Computed values

We ran RPBE on r²SCAN geometries on Sb incorporated on the Sc sublattice (Sb_{Sc}) in AlSc (Pm-3m, no. 221) (remark: not checked against measurements; may not be converged with the cell's size) and found that its defect formation energy of dissolved Sb, chemical potentials fixed by bulk Sb and bulk Sc is 1.77 eV.
We ran r²SCAN+rVV10 on one Ar atom in ZrSiO4 with an amorphous structure (min.-energy site, 1 cell, d(center–nearest atom) = 2.42 Å in pristine glass, min. contact d(Ar···O) = 2.74 Å) (remark: not checked against measurements; a learned potential made the glass) and found that its ΔE_sol (free gas → dissolved state, negative if exothermic) is 0.25 eV and its zero-point vibrational energy (ZPVE) correction to the solution energy is 0.03 eV.
When Fe on Si's site in Pd2Si (P-62m) (the lowest of the inequivalent sites) is calculated with optB86b-vdW on r²SCAN geometries (remark: not checked against measurements), the defect formation energy of dissolved Fe, chemical potentials fixed by bulk Fe and bulk Si is 2.19 eV.
When C at a vacancy trap on the Rh sublattice of RhSi (Pnma, no. 62) (C (4 Si, 1 Rh neighbours), host Si moved off lattice sites, vacancy formation included, C vs. diamond, Rh vs. elemental Rh) is calculated with RPBE on rescaled r²SCAN geometries (remark: not checked against measurements), the heat of solution without zero-point correction is 4.15 eV.
We ran PBEsol on r²SCAN geometries on an In atom dissolved interstitially in amorphous LaAlO3 (net charge +3, Fermi energy at midgap, cell average over ground-state sites) (remark: not checked against measurements; a learned potential made the glass) and found that its solution energy referenced to bulk In is 0.94 eV and its solution energy referenced to the isolated In atom is -1.78 eV.
When Zr incorporated on the Ti sublattice (Zr_{Ti}) in TiRu (Pm-3m, no. 221) (rich limits from the elemental reference phases or the onset of spontaneous vacancy formation, neglecting secondary compound phases) is calculated with PBEsol on r²SCAN geometries (remark: not checked against measurements), the Zr impurity formation energy in the Ru-rich limit, referenced to bulk Zr is -0.90 eV and the Zr impurity formation energy in the Ti-rich limit, referenced to bulk Zr is 0.60 eV.
We ran RPBE on r²SCAN geometries on an In atom dissolved interstitially in amorphous TaB2 (initial guess: largest voids, structure relaxed, mean across sites) (remark: not checked against measurements; a learned potential made the glass) and found that its solution energy referenced to bulk In is 3.77 eV.
When a Sb interstitial (Sb_{i}) in NbC (Fm-3m, no. 225) is calculated with RPBE on r²SCAN geometries (remark: not checked against measurements; the ideal crystal is unstable in this method; it pushes an atom of C off its site), the solution energy of Sb relative to bulk Sb is 11.03 eV.